r²SCAN+U predicts that Mg$_{2}$NiO$_{4}$ (Imma, no. 74) has a shear modulus μ of 70 GPa and an E-modulus of 184 GPa.

r²SCAN+U gives CuMg(SO$_{4}$)$_{2}$ (P2$_{1}$/c, no. 14) a shear modulus μ of 44 GPa and an E-modulus of 109 GPa.

r²SCAN+U predicts that K$_{3}$Ga$_{2}$V$_{3}$O$_{12}$ (C2/c, no. 15) has a shear modulus μ of 46 GPa and an E-modulus of 119 GPa.

r²SCAN gives PbSnO2 (P4mm) a shear modulus μ of 21 GPa and an E-modulus of 51 GPa.

r²SCAN+rVV10 gives Rb$_{7}$NbBi$_{2}$Sb$_{2}$ (P2$_{1}$, no. 4) a shear modulus μ of 6 GPa and an E-modulus of 15 GPa.

r²SCAN gives ordered Zr$_{0.8}$Ti$_{0.2}$N (I4/m, no. 87) a shear modulus μ of 159 GPa and an E-modulus of 396 GPa.

r²SCAN+U gives Tl$_{2}$VO$_{3}$ (Pnma, no. 62) a shear modulus μ of 13 GPa and an E-modulus of 33 GPa.

LDA gives TiCu$_{3}$Au (Cm, no. 8) a shear modulus μ of 56 GPa and an E-modulus of 153 GPa.

r²SCAN gives TiVC$_{2}$ (P6$_{3}$/mmc, no. 194) a shear modulus μ of 155 GPa and an E-modulus of 392 GPa.

r²SCAN predicts that Nb$_{9}$Bi (P4/mmm, no. 123) has a shear modulus μ of 22 GPa and an E-modulus of 64 GPa.

Measurements on SiC (6H, P63mc) find a Young's modulus of 442 GPa (ceramic, 298 K, hot-pressed SiC-N grade, minor sintering additives, about 0.6 wt% O). Measurements on SiC (alpha, P63mc) find a shear modulus of 180 GPa (ceramic, 298 K, sintered, nearly fully dense, B and C sintering aids). r²SCAN predicts that SiC (Pbam, no. 55) has a shear modulus μ of 182 GPa and an E-modulus of 427 GPa.

r²SCAN gives La$_{3}$AlTe$_{6}$ (Cmc2$_{1}$, no. 36) a shear modulus μ of 17 GPa and an E-modulus of 45 GPa.

r²SCAN predicts that Mg$_{2}$HgTe$_{3}$ (Fdd2, no. 43) has a shear modulus μ of 14 GPa and an E-modulus of 36 GPa.

r²SCAN gives AlSi$_{2}$ (I4$_{1}$/amd, no. 141) a shear modulus μ of 29 GPa and an E-modulus of 77 GPa.

r²SCAN predicts that Hf$_{2}$CTe (P6$_{3}$/mmc, no. 194) has a shear modulus μ of 104 GPa and an E-modulus of 254 GPa.

r²SCAN+rVV10 predicts that MgSi(BO$_{3}$)$_{2}$ (R$\bar{3}$, no. 148) has a shear modulus μ of 123 GPa and an E-modulus of 302 GPa.